Calculated properties

* CaLa2Zn in P4mm, (110) surface, 10.3 Å film: GGA-PBEsol theoretical band-gap energy 0.00 eV
* RhNb, (001)-cut slab, thickness t ≈ 11 Å: GGA-PBEsol theoretical band-gap energy 0.00 eV